Within one-shot HSE06 on r2SCAN+rVV10 orbitals and geometries, a free-standing (100) film of 6 cation layers cut from cubic (Fm-3m) ZrO2 (with 1 H2O taken up on each face per 26 Å² cell) (remark: not checked against measurements; the film left that phase as it relaxed, and what it became depends on the search) is found to have a surface excess energy per unit area relative to the parent crystal and gaseous H2O at 0 K, averaged over both sides of 0.011 J/m^2 and a formation energy relative to monoclinic P21/c bulk and gas-phase H2O at 0 K of 177.4 meV per cation.